First-principles data

* gaseous SbMe2(NH2): PBE0-D3(BJ) shortest Sb–C bond distance between the central atom and a ligand 2.147 angstrom, largest Sb-C separation between central Sb and a ligand C 2.159 angstrom, Sb-N bond distance, center to ligand 2.039 angstrom, intrinsic atomic orbital (IAO) charge of the central Sb atom 0.89 e, net Bader charge on the Sb center 1.27 e